* bare Cu(111) versus α-cristobalite SiO2(101) with 4.9 Si-H per nm², initial uptake of (cyclopentadienyl)tris(dimethylamido)hafnium with no inhibitor, precursor at 10 Pa: transition-state theory on optB88-vdW//r2SCAN+rVV10 (no better than guessing on published processes) (remark: r2SCAN+rVV10 missed its lab check on sticking probabilities; first steps on ideal surfaces, not a film's selectivity; the limits are for a further step that takes 1 s or no time; this approach missed its lab check on selectivity; uptake on Cu(111) may be too high; uptake on H-terminated cristobalite may be too low) lower bound of the common logarithm of the ratio of the uptake rate on Cu(111) to that on H-terminated cristobalite SiO₂ at 150 °C 9.7, lower bound of the common logarithm of the ratio of the uptake rate on Cu(111) to that on H-terminated cristobalite SiO₂ at 250 °C 8.8, lower bound of the common logarithm of the ratio of the uptake rate on Cu(111) to that on H-terminated cristobalite SiO₂ at 350 °C 7.7, upper limit of log₁₀ of R(Cu(111))/R(H-passivated cristobalite SiO₂) at T = 150 °C 33.1, upper limit of log₁₀ of R(Cu(111))/R(H-passivated cristobalite SiO₂) at T = 250 °C 27.7, upper limit of log₁₀ of R(Cu(111))/R(H-passivated cristobalite SiO₂) at T = 350 °C 23.6